| compound | system | theory | remark | strongest-binding-site segregation energy, relative to the most stable site in bulk Mo (negative if bound) [eV] |
|---|---|---|---|---|
| Mn-decorated Σ5 (210)[001] symmetric tilt grain boundary in bcc Mo | 1.13 solute atoms per nm² | RPBE | the same calculation in r2SCAN missed its lab check | -0.66 |